titanium nitride (Fm-3m, no. 225), (110)[1-10] shear superimposed on a constant hydrostatic tensile stress of 2 GPa, other stress components relaxed, stress and strain relative to the hydrostatic state; r2SCAN meta-GGA (remark: past the first instability in r2SCAN); smallest titanium–nitrogen separation at maximum stress between atoms that were neighbours at zero strain: 2 angstrom; longest Ti-N distance at maximum stress among pairs that are neighbours in the undeformed lattice: 2.43 angstrom
gaseous Ti(NHEt)(NMe2)3; PBE0-D3(BJ); min. d(Ti-N) (central atom–ligand): 1.895 angstrom; longest Ti–N distance from central atom to ligand: 1.913 angstrom; intrinsic atomic orbital charge on the central Ti: 1.33 e; QTAIM atomic charge q(Ti) at the central atom: 2.12 e
gaseous Ti(NH2)2(NMe2)2; PBE0-D3(BJ); min. d(Ti-N) (central atom–ligand): 1.882 angstrom; longest Ti–N distance from central atom to ligand: 1.905 angstrom; intrinsic atomic orbital charge on the central Ti: 1.36 e; QTAIM atomic charge q(Ti) at the central atom: 2.15 e
gaseous Ti(NMe2)3(SH); PBE0-D3(BJ); min. d(Ti-N) (central atom–ligand): 1.871 angstrom; longest Ti–N distance from central atom to ligand: 1.881 angstrom; coordination bond length Ti-S, central atom to ligand: 2.363 angstrom; intrinsic atomic orbital charge on the central Ti: 1.24 e; QTAIM atomic charge q(Ti) at the central atom: 2.05 e
gaseous Ti(NMe2)4(SMe2); PBE0-D3(BJ); min. d(Ti-N) (central atom–ligand): 1.890 angstrom; longest Ti–N distance from central atom to ligand: 1.923 angstrom; coordination bond length Ti-S, central atom to ligand: 4.396 angstrom; intrinsic atomic orbital charge on the central Ti: 1.32 e; QTAIM atomic charge q(Ti) at the central atom: 2.12 e